RhThSi₃ (I4mm, #107), (100) face, terminated by RhThSi3 over RhThSi3; DFT (r2SCAN); specific surface energy: 1.36 J/m^2
In₅CaO₈ (F-43m, #216), (100) face, terminated by half a plane of In over 2 O; DFT (r2SCAN); specific surface energy: 0.72 J/m^2
WOF₃ (P2₁2₁2₁, #19), (001) face, terminated by half a plane of F over W; r2SCAN+U; specific surface energy: 0.34 J/m^2
Rh₃VTi₄ (I4/mmm, #139), (101) face, terminated by half a plane of V over Ti; DFT (r2SCAN); specific surface energy: 2.62 J/m^2
SnCa₂Ge₂ (P4/mbm, #127), (201) face, terminated by Ge over Ca; DFT (r2SCAN); specific surface energy: 0.65 J/m^2
zinc-blende gallium(III) nitride, (110) face, terminated by GaN over GaN; DFT (r2SCAN); specific surface energy: 2.02 J/m^2
AlSc₃O (Pm-3m, #221), (111) face, terminated by half a plane of O over Sc₃Al; DFT (r2SCAN); specific surface energy: 1.44 J/m^2
CoHoGe₂ (Cmcm, #63), (110) face, terminated by Ho over Ge; DFT (r2SCAN); specific surface energy: 1.29 J/m^2
PdZr₂H₂ (I4/mmm, #139), (101) face, terminated by half a plane of Pd over H; DFT (r2SCAN); specific surface energy: 1.68 J/m^2
Al₅Co₂ (P6₃/mmc, #194), (10-10) face, terminated by half a plane of Al over Al; DFT (r2SCAN); specific surface energy: 1.76 J/m^2
Ta₃As (C2/c, #15), (20-1) face, terminated by Ta over As; DFT (r2SCAN); specific surface energy: 2.35 J/m^2
double perovskite strontium yttrium ruthenate, (010) face, terminated by O over O and Sr; DFT (r2SCAN); specific surface energy: 1.32 J/m^2
In₂GeSe (I-42d, #122), (101) face, terminated by half a plane of In over Se; r2SCAN+rVV10; specific surface energy: 0.75 J/m^2
Ni₂FeBa₂N₂ (Cmce, #64), (001) face, terminated by half a plane of Fe over Ba; DFT (r2SCAN); specific surface energy: 0.86 J/m^2
YRbS₂ (R-3m, #166), (10-11) face, terminated by half a plane of Rb over S; r2SCAN+rVV10; specific surface energy: 0.69 J/m^2
MnBaSbF (P4/nmm, #129), (100) face, terminated by MnBaSbF over MnBaSbF; r2SCAN+rVV10; specific surface energy: 0.88 J/m^2